Q: What does scalar-relativistic Hartree-Fock give for an isolated pair of neutral Nb and Hg atoms (lowest electronic state found, head-on collision, by centre-of-mass energy) (remark: not checked against measurements)?
A: The minimum internuclear distance at a collision energy of 1000 eV is 0.736 Å and the minimum internuclear distance at a collision energy of 3000 eV is 0.536 Å.

Task: estimate the scalar-relativistic LDA result for an isolated pair of neutral Mo and I atoms (lowest electronic state found, head-on collision, by centre-of-mass energy) (remark: not checked against measurements).
Answer: minimum internuclear distance at a collision energy of 1 eV 1.983 Å, minimum internuclear distance at a collision energy of 3 eV 1.909 Å, minimum internuclear distance at a collision energy of 10 eV 1.748 Å, minimum internuclear distance at a collision energy of 30 eV 1.526 Å, minimum internuclear distance at a collision energy of 100 eV 1.238 Å and minimum internuclear distance at a collision energy of 300 eV 0.967 Å

Task: estimate the scalar-relativistic r2SCAN result for a neutral Br atom interacting with a neutral Rb atom in vacuum (head-on impact, CM-frame energies, lowest electronic state obtained) (remark: not checked against measurements).
Answer: minimum internuclear distance at a collision energy of 1 eV 2.072 Å, minimum internuclear distance at a collision energy of 3 eV 1.979 Å, minimum internuclear distance at a collision energy of 10 eV 1.774 Å, minimum internuclear distance at a collision energy of 30 eV 1.486 Å, minimum internuclear distance at a collision energy of 100 eV 1.149 Å and minimum internuclear distance at a collision energy of 300 eV 0.868 Å

Task: estimate the scalar-relativistic MP2 result for a neutral Ni atom interacting with a neutral W atom in vacuum (head-on impact, CM-frame energies, lowest electronic state obtained) (remark: not checked against measurements; lacks spin-orbit coupling, which matters here; less sure, as one determinant describes the pair poorly; far from CCSD(T), as second order isn't enough).
Answer: minimum internuclear distance at a collision energy of 1 eV 1.643 Å, minimum internuclear distance at a collision energy of 3 eV 1.591 Å and minimum internuclear distance at a collision energy of 30 eV 1.267 Å

Task: estimate the scalar-relativistic r2SCAN result for a neutral H atom interacting with a neutral Ag atom in vacuum (head-on impact, CM-frame energies, lowest electronic state obtained) (remark: not checked against measurements).
Answer: minimum internuclear distance at a collision energy of 1000 eV 0.1944 Å and minimum internuclear distance at a collision energy of 3000 eV 0.1044 Å

Q: What does scalar-relativistic PBE0 give for an isolated pair of neutral Ag and Cs atoms (lowest electronic state found, head-on collision, by centre-of-mass energy) (remark: not checked against measurements)?
A: The minimum internuclear distance at a collision energy of 1 eV is 2.234 Å, the minimum internuclear distance at a collision energy of 3 eV is 2.060 Å, the minimum internuclear distance at a collision energy of 10 eV is 1.794 Å, the minimum internuclear distance at a collision energy of 30 eV is 1.527 Å, the minimum internuclear distance at a collision energy of 100 eV is 1.237 Å and the minimum internuclear distance at a collision energy of 300 eV is 0.991 Å.

Q: What does scalar-relativistic Hartree-Fock give for a neutral Nb atom interacting with a neutral Pd atom in vacuum (head-on impact, CM-frame energies, lowest electronic state obtained) (remark: not checked against measurements)?
A: The minimum internuclear distance at a collision energy of 1 eV is 2.117 Å, the minimum internuclear distance at a collision energy of 3 eV is 1.906 Å, the minimum internuclear distance at a collision energy of 10 eV is 1.636 Å, the minimum internuclear distance at a collision energy of 30 eV is 1.395 Å, the minimum internuclear distance at a collision energy of 100 eV is 1.138 Å and the minimum internuclear distance at a collision energy of 300 eV is 0.913 Å.

Task: estimate the scalar-relativistic MP2 result for a neutral Cr atom interacting with a neutral Lu atom in vacuum (head-on impact, CM-frame energies, lowest electronic state obtained) (remark: not checked against measurements; far from CCSD(T), as second order isn't enough).
Answer: minimum internuclear distance at a collision energy of 30 eV 1.247 Å

Task: estimate the scalar-relativistic PBE0 result for a neutral W atom interacting with a neutral Hg atom in vacuum (head-on impact, CM-frame energies, lowest electronic state obtained) (remark: not checked against measurements).
Answer: minimum internuclear distance at a collision energy of 300 eV 1.019 Å, minimum internuclear distance at a collision energy of 1000 eV 0.778 Å and minimum internuclear distance at a collision energy of 3000 eV 0.588 Å

Task: estimate the scalar-relativistic Hartree-Fock result for a neutral Tc atom interacting with a neutral Au atom in vacuum (head-on impact, CM-frame energies, lowest electronic state obtained) (remark: not checked against measurements).
Answer: minimum internuclear distance at a collision energy of 1 eV 2.135 Å, minimum internuclear distance at a collision energy of 3 eV 2.011 Å, minimum internuclear distance at a collision energy of 10 eV 1.784 Å, minimum internuclear distance at a collision energy of 30 eV 1.517 Å, minimum internuclear distance at a collision energy of 100 eV 1.213 Å and minimum internuclear distance at a collision energy of 300 eV 0.973 Å

Q: What does scalar-relativistic r2SCAN give for a neutral Cl atom interacting with a neutral Cr atom in vacuum (head-on impact, CM-frame energies, lowest electronic state obtained) (remark: not checked against measurements)?
A: The minimum internuclear distance at a collision energy of 1000 eV is 0.4709 Å and the minimum internuclear distance at a collision energy of 3000 eV is 0.3114 Å.

Task: estimate the scalar-relativistic r2SCAN result for a neutral Ru atom interacting with a neutral Ir atom in vacuum (head-on impact, CM-frame energies, lowest electronic state obtained) (remark: not checked against measurements).
Answer: minimum internuclear distance at a collision energy of 300 eV 0.956 Å, minimum internuclear distance at a collision energy of 1000 eV 0.729 Å and minimum internuclear distance at a collision energy of 3000 eV 0.536 Å

Q: What does scalar-relativistic Hartree-Fock give for an isolated pair of neutral Ar and Cd atoms (lowest electronic state found, head-on collision, by centre-of-mass energy) (remark: not checked against measurements)?
A: The minimum internuclear distance at a collision energy of 1 eV is 2.572 Å, the minimum internuclear distance at a collision energy of 3 eV is 2.135 Å, the minimum internuclear distance at a collision energy of 10 eV is 1.734 Å, the minimum internuclear distance at a collision energy of 30 eV is 1.411 Å, the minimum internuclear distance at a collision energy of 100 eV is 1.076 Å and the minimum internuclear distance at a collision energy of 300 eV is 0.819 Å.

Task: estimate the scalar-relativistic PBE0 result for a neutral Be atom interacting with a neutral Pd atom in vacuum (head-on impact, CM-frame energies, lowest electronic state obtained) (remark: not checked against measurements).
Answer: minimum internuclear distance at a collision energy of 1000 eV 0.3578 Å and minimum internuclear distance at a collision energy of 3000 eV 0.2207 Å

Q: What does scalar-relativistic CCSD(T) give for a neutral Os atom interacting with a neutral Bi atom in vacuum (head-on impact, CM-frame energies, lowest electronic state obtained) (remark: not checked against measurements; lacks spin-orbit coupling, which matters here)?
A: The minimum internuclear distance at a collision energy of 1 eV is 2.033 Å, the minimum internuclear distance at a collision energy of 3 eV is 1.951 Å and the minimum internuclear distance at a collision energy of 100 eV is 1.311 Å.

Task: estimate the scalar-relativistic Hartree-Fock result for a neutral Mg atom interacting with a neutral Sn atom in vacuum (head-on impact, CM-frame energies, lowest electronic state obtained) (remark: not checked against measurements).
Answer: minimum internuclear distance at a collision energy of 1000 eV 0.524 Å and minimum internuclear distance at a collision energy of 3000 eV 0.3527 Å

Task: estimate the scalar-relativistic Hartree-Fock result for a neutral S atom interacting with a neutral Cd atom in vacuum (head-on impact, CM-frame energies, lowest electronic state obtained) (remark: not checked against measurements).
Answer: minimum internuclear distance at a collision energy of 1000 eV 0.563 Å and minimum internuclear distance at a collision energy of 3000 eV 0.3823 Å

Task: estimate the scalar-relativistic LDA result for a neutral Be atom interacting with a neutral Te atom in vacuum (head-on impact, CM-frame energies, lowest electronic state obtained) (remark: not checked against measurements).
Answer: minimum internuclear distance at a collision energy of 1 eV 1.560 Å, minimum internuclear distance at a collision energy of 3 eV 1.487 Å, minimum internuclear distance at a collision energy of 10 eV 1.323 Å, minimum internuclear distance at a collision energy of 30 eV 1.087 Å, minimum internuclear distance at a collision energy of 100 eV 0.806 Å and minimum internuclear distance at a collision energy of 300 eV 0.586 Å

Q: What does scalar-relativistic ωB97M-V give for a neutral C atom interacting with a neutral Cl atom in vacuum (head-on impact, CM-frame energies, lowest electronic state obtained) (remark: not checked against measurements)?
A: The minimum internuclear distance at a collision energy of 1 eV is 1.230 Å, the minimum internuclear distance at a collision energy of 3 eV is 1.185 Å, the minimum internuclear distance at a collision energy of 10 eV is 1.082 Å, the minimum internuclear distance at a collision energy of 30 eV is 0.936 Å, the minimum internuclear distance at a collision energy of 100 eV is 0.728 Å and the minimum internuclear distance at a collision energy of 300 eV is 0.495 Å.

Q: What does scalar-relativistic MP2 give for a neutral He atom interacting with a neutral V atom in vacuum (head-on impact, CM-frame energies, lowest electronic state obtained) (remark: not checked against measurements)?
A: The minimum internuclear distance at a collision energy of 1000 eV is 0.2131 Å and the minimum internuclear distance at a collision energy of 3000 eV is 0.1107 Å.

Task: estimate the scalar-relativistic Hartree-Fock result for a neutral Ni atom interacting with a neutral Hg atom in vacuum (head-on impact, CM-frame energies, lowest electronic state obtained) (remark: not checked against measurements).
Answer: minimum internuclear distance at a collision energy of 3000 eV 0.4859 Å

Task: estimate the scalar-relativistic LDA result for a neutral V atom interacting with a neutral Au atom in vacuum (head-on impact, CM-frame energies, lowest electronic state obtained) (remark: not checked against measurements).
Answer: minimum internuclear distance at a collision energy of 1 eV 1.775 Å, minimum internuclear distance at a collision energy of 3 eV 1.700 Å, minimum internuclear distance at a collision energy of 10 eV 1.543 Å, minimum internuclear distance at a collision energy of 30 eV 1.339 Å, minimum internuclear distance at a collision energy of 100 eV 1.087 Å and minimum internuclear distance at a collision energy of 300 eV 0.863 Å

Q: What does scalar-relativistic LDA give for an isolated pair of neutral Na and Hf atoms (lowest electronic state found, head-on collision, by centre-of-mass energy) (remark: not checked against measurements; lacks spin-orbit coupling, which matters here)?
A: The minimum internuclear distance at a collision energy of 1 eV is 2.155 Å, the minimum internuclear distance at a collision energy of 3 eV is 1.875 Å, the minimum internuclear distance at a collision energy of 10 eV is 1.547 Å, the minimum internuclear distance at a collision energy of 30 eV is 1.270 Å and the minimum internuclear distance at a collision energy of 100 eV is 0.972 Å.

Q: What does scalar-relativistic MP2 give for a neutral B atom interacting with a neutral Os atom in vacuum (head-on impact, CM-frame energies, lowest electronic state obtained) (remark: not checked against measurements)?
A: The minimum internuclear distance at a collision energy of 1000 eV is 0.4183 Å and the minimum internuclear distance at a collision energy of 3000 eV is 0.2738 Å.